Zr₂Y (Cmcm) by r2SCAN meta-GGA → mean net atomic charge of Y from Bader analysis 0.76 e, mean net atomic charge of Zr from Bader analysis -0.38 e
RhTlK₂Br₆ (R-3) by r²SCAN+rVV10 → mean net atomic charge of K from Bader analysis 0.87 e, mean net atomic charge of Tl from Bader analysis 0.69 e, mean net atomic charge of Rh from Bader analysis 0.73 e, mean net atomic charge of Br from Bader analysis -0.53 e
Sc₂LaO₄ (Cmcm) by r2SCAN meta-GGA → mean net atomic charge of La from Bader analysis 1.89 e, mean net atomic charge of Sc from Bader analysis 1.93 e, mean net atomic charge of O from Bader analysis -1.44 e
Ga₅PtRu₄ (P4/mmm) by r2SCAN meta-GGA → mean net atomic charge of Ru from Bader analysis -0.58 e, mean net atomic charge of Pt from Bader analysis -0.83 e, mean net atomic charge of Ga from Bader analysis 0.63 e
In₂BaTe₄ (P4/nbm) by r²SCAN+rVV10 → mean net atomic charge of Ba from Bader analysis 1.45 e, mean net atomic charge of In from Bader analysis 0.82 e, mean net atomic charge of Te from Bader analysis -0.77 e
Sn₂Ir₃Ge₂ (C2/m) by r2SCAN meta-GGA → mean net atomic charge of Ir from Bader analysis -0.87 e, mean net atomic charge of Sn from Bader analysis 0.87 e, mean net atomic charge of Ge from Bader analysis 0.44 e
InScTl₂O₆ (R3) by r2SCAN meta-GGA → mean net atomic charge of Tl from Bader analysis 1.58 e, mean net atomic charge of Sc from Bader analysis 2.13 e, mean net atomic charge of In from Bader analysis 1.97 e, mean net atomic charge of O from Bader analysis -1.21 e
BaIn2GaGe (Imm2) by r2SCAN meta-GGA → mean net atomic charge of Ba from Bader analysis 1.27 e, mean net atomic charge of In from Bader analysis -0.15 e, mean net atomic charge of Ga from Bader analysis -0.24 e, mean net atomic charge of Ge from Bader analysis -0.73 e
PtU₂Si₂ (C2/m) by r2SCAN meta-GGA → mean net atomic charge of U from Bader analysis 1.09 e, mean net atomic charge of Pt from Bader analysis -1.85 e, mean net atomic charge of Si from Bader analysis -0.16 e
RbTaAs₂O₈ (C2/m) by r2SCAN meta-GGA → mean net atomic charge of Rb from Bader analysis 0.91 e, mean net atomic charge of Ta from Bader analysis 3.13 e, mean net atomic charge of As from Bader analysis 2.87 e, mean net atomic charge of O from Bader analysis -1.22 e
Al₂La₁₃ (P-1) by r2SCAN meta-GGA → mean net atomic charge of La from Bader analysis 0.25 e, mean net atomic charge of Al from Bader analysis -1.63 e
KIBrF (R3m) by r²SCAN+rVV10 → mean net atomic charge of K from Bader analysis 0.88 e, mean net atomic charge of I from Bader analysis 0.33 e, mean net atomic charge of Br from Bader analysis -0.45 e, mean net atomic charge of F from Bader analysis -0.76 e
BiInBa (Pnma) by r²SCAN+rVV10 → mean net atomic charge of Ba from Bader analysis 1.23 e, mean net atomic charge of In from Bader analysis -0.13 e, mean net atomic charge of Bi from Bader analysis -1.10 e
Rh₆WV (P-6m2) by r2SCAN meta-GGA → mean net atomic charge of V from Bader analysis 1.29 e, mean net atomic charge of W from Bader analysis 1.11 e, mean net atomic charge of Rh from Bader analysis -0.40 e
PtPd₂La₂ (Immm) by r2SCAN meta-GGA → mean net atomic charge of La from Bader analysis 1.50 e, mean net atomic charge of Pd from Bader analysis -0.90 e, mean net atomic charge of Pt from Bader analysis -1.20 e
SnInCd₂Pd₂Li₂ (P-4m2) by r2SCAN meta-GGA → mean net atomic charge of Li from Bader analysis 0.86 e, mean net atomic charge of Pd from Bader analysis -0.87 e, mean net atomic charge of Cd from Bader analysis 0.06 e, mean net atomic charge of In from Bader analysis 0.03 e, mean net atomic charge of Sn from Bader analysis -0.12 e
SnCuTb₃S₇ (P6₃) by r2SCAN meta-GGA → mean net atomic charge of Tb from Bader analysis 1.98 e, mean net atomic charge of Cu from Bader analysis 0.38 e, mean net atomic charge of Sn from Bader analysis 1.62 e, mean net atomic charge of S from Bader analysis -1.13 e
VGaF₆ (R-3) by r²SCAN+U → mean net atomic charge of Ga from Bader analysis 2.24 e, mean net atomic charge of V from Bader analysis 2.17 e, mean net atomic charge of F from Bader analysis -0.74 e
Zn₃RhHf (P2₁/m) by r2SCAN meta-GGA → mean net atomic charge of Hf from Bader analysis 1.65 e, mean net atomic charge of Rh from Bader analysis -1.15 e, mean net atomic charge of Zn from Bader analysis -0.17 e
AlBiCa₂O₆ (P2₁/c) by r2SCAN meta-GGA → mean net atomic charge of Ca from Bader analysis 1.60 e, mean net atomic charge of Bi from Bader analysis 2.59 e, mean net atomic charge of Al from Bader analysis 2.59 e, mean net atomic charge of O from Bader analysis -1.40 e
Al₇Ag₅La (Imm2) by r2SCAN meta-GGA → mean net atomic charge of La from Bader analysis 1.34 e, mean net atomic charge of Ag from Bader analysis -1.08 e, mean net atomic charge of Al from Bader analysis 0.58 e
Na3EuI6 (C2) by r²SCAN+rVV10 → mean net atomic charge of Na from Bader analysis 0.86 e, mean net atomic charge of Eu from Bader analysis 1.72 e, mean net atomic charge of I from Bader analysis -0.72 e
Co₃TeO₈ (R-3m) by r²SCAN+U+rVV10 → mean net atomic charge of Co from Bader analysis 1.55 e, mean net atomic charge of Te from Bader analysis 3.31 e, mean net atomic charge of O from Bader analysis -1.00 e
NiTm₂BaO₅ (Immm) by r²SCAN+U → mean net atomic charge of Ba from Bader analysis 1.54 e, mean net atomic charge of Tm from Bader analysis 2.15 e, mean net atomic charge of Ni from Bader analysis 1.25 e, mean net atomic charge of O from Bader analysis -1.42 e
AgPaI6 (C2/m) by r²SCAN+rVV10 → mean net atomic charge of Ag from Bader analysis 0.41 e, mean net atomic charge of Pa from Bader analysis 2.13 e, mean net atomic charge of I from Bader analysis -0.42 e
Cu₂GdLiF₈ (I422) by r²SCAN+U → mean net atomic charge of Li from Bader analysis 0.94 e, mean net atomic charge of Gd from Bader analysis 2.36 e, mean net atomic charge of Cu from Bader analysis 1.42 e, mean net atomic charge of F from Bader analysis -0.77 e
SnInCsCl₆ (P312) by r²SCAN+rVV10 → mean net atomic charge of Cs from Bader analysis 0.90 e, mean net atomic charge of In from Bader analysis 1.76 e, mean net atomic charge of Sn from Bader analysis 1.35 e, mean net atomic charge of Cl from Bader analysis -0.67 e
Tl2AgAlF6 (Fm-3m) by r2SCAN meta-GGA → mean net atomic charge of Tl from Bader analysis 0.89 e, mean net atomic charge of Ag from Bader analysis 0.80 e, mean net atomic charge of Al from Bader analysis 2.63 e, mean net atomic charge of F from Bader analysis -0.87 e
Mg8ZnIn2 (Immm) by r2SCAN meta-GGA → mean net atomic charge of Mg from Bader analysis 1.31 e, mean net atomic charge of Zn from Bader analysis -3.57 e, mean net atomic charge of In from Bader analysis -3.45 e
Fe₂BaF₇ (P-1) by r²SCAN+U → mean net atomic charge of Ba from Bader analysis 1.77 e, mean net atomic charge of Fe from Bader analysis 1.86 e, mean net atomic charge of F from Bader analysis -0.78 e
RhNiW₂ (Pmm2) by r2SCAN meta-GGA → mean net atomic charge of W from Bader analysis 0.56 e, mean net atomic charge of Ni from Bader analysis -0.36 e, mean net atomic charge of Rh from Bader analysis -0.77 e
Ir₂Sr₃Ge₄ (C2/m) by r2SCAN meta-GGA → mean net atomic charge of Sr from Bader analysis 1.42 e, mean net atomic charge of Ir from Bader analysis -1.36 e, mean net atomic charge of Ge from Bader analysis -0.38 e